crystal & theory & remark & result \\
\hline
I4/mmm MoSi2(110) on P-3m1 BaMg2As2(0001) & r2SCAN+rVV10 & this method failed a lab check: work of separation & work of separation 1.51 J/m² \\
Au(111) in contact with OsO$_2$(110) (rutile type) & r2SCAN+rVV10 & - & work of separation 1.33 J/m²; work of adhesion (at most twice the metal's surface energy) 1.33 J/m²; contact angle 85 degrees; spacing 1.84 Å \\
Pnma Bi2S3(100) on Fm-3m PoO2(110) & r2SCAN+rVV10 & - & work of separation 0.47 J/m²; shortest distance across 2.54 Å; interface dipole 0.93 eV \\
I4/m Ti5Te4(100) on Im-3m Cr(110) & r2SCAN+rVV10 & - & work of separation 1.78 J/m²; shortest distance across 2.43 Å; contact potential -1.09 eV \\
Ag(111) in contact with LiGaO$_2$(010) (β-NaFeO2 type) & r2SCAN+rVV10 & this method failed a lab check: a work of adhesion's change between two substrates & work of separation 0.92 J/m²; work of adhesion (at most twice the metal's surface energy) 0.92 J/m²; contact angle 105 degrees \\
P63/mmc GaSe(0001) on R-3m NaTlO2(10-11) & r2SCAN+rVV10 & - & work of separation 0.29 J/m²; shortest distance across 2.82 Å; interface dipole 0.35 eV \\
Cu(111) in contact with MgB$_2$(10$\bar{1}$1) (aluminium diboride type) & r2SCAN+rVV10 & - & work of separation 2.97 J/m²; work of adhesion (at most twice the metal's surface energy) 2.97 J/m²; contact angle 53 degrees; spacing 1.70 Å \\
Pd(001) on Ga2O3(01−12) (corundum structure) & r2SCAN+rVV10 & this method failed a lab check: a work of adhesion's change between two substrates & work of separation 1.72 J/m²; work of adhesion (at most twice the metal's surface energy) 1.72 J/m²; contact angle 100 degrees \\